## bixbyite Y₂O₃, Bi atom occupying an Y lattice site, charge 0, on the Y site with 6 O at 2.28 Å, atom: Y with 6 O at 2.28 to 2.29 Å, 5.3 Å from the defect
PBEsol ΔSCF on r²SCAN geometries results
remark: such values missed their lab check, which had only other elements
Y 3d binding energy shift with respect to the corresponding site in the pristine bulk: -0.03 eV
ΔE_B(Y 3d) relative to the perfect-crystal Y site average: 0.05 eV